DFT results

[PW91] Cd2 O7 Sb2 (space group C2/m): CBM effective mass = 0.25 m0
[vdW-DF-C09] Hg4GaVO8 (space group F222), +3.6% shear strain between [001] and [010] (remark: doubtful: the differences between the cells may be largely numerical noise or rounding): CBM effective mass = 0.40 m0
[r2SCAN+D3(BJ)] Br4 Pb1 Sr1 (space group P4/nmm): CBM effective mass = 0.58 m0
[r2SCAN+rVV10] Ba1 O1 (space group P4/nmm): CBM effective mass = 0.69 m0 [measured: Ba1 O1 (phase not stated): electron mass = 0.59 m_e (600 K, Hall mobility)]